Simulation summary

With LAK on r²SCAN geometries, we obtain for an O atom (bonded to 2 In and 1 Ga; 3.17 Å from the defect) at an O vacancy (charge 0; the missing O was bonded to 4 In; nearest metals In at 1.7 Å, In at 2.1 Å, In at 2.2 Å, In at 2.4 Å and Ga at 3.4 Å) in amorphous indium gallium zinc oxide with an atomic ratio of In:Ga:Zn = 3:1:2 (remark: such values missed their lab check; a learned potential made the glass; includes a lasting rearrangement of the glass) a nuclear quadrupole coupling constant C_Q of ¹⁷O of 4.29 MHz.

Calculations on an O atom (bonded to 2 In and 2 Zn; 3.26 Å from the defect) at an O vacancy (charge 0; the missing O was bonded to 2 In and 2 Ga; nearest metals Ga at 1.7 Å, In at 1.8 Å, In at 2.4 Å, Ga at 2.5 Å and In at 3.3 Å) in amorphous InGaZnO4 with a low mass density of 5.53 g cm⁻³ with LAK on r²SCAN geometries (remark: such values missed their lab check; a learned potential made the glass) yield a nuclear quadrupole coupling constant C_Q of ¹⁷O of 2.70 MHz.